Simulation summary

crystal, system, theory, remark, "reaction energy (from the separated reactants to the adsorbed products, with the surface annealed) [eV]"
bare Ru(0001), "reaction Mo(MeCp)(CO)2(NO) → Mo(MeCp)(CO)(NO)* + CO* (Mo(MeCp)(CO)2(NO) = dicarbonyl(methylcyclopentadienyl)(nitrosyl)molybdenum), 1.01 nm² cell", optB88-vdW//r²SCAN+rVV10, not checked against measurements, -4.56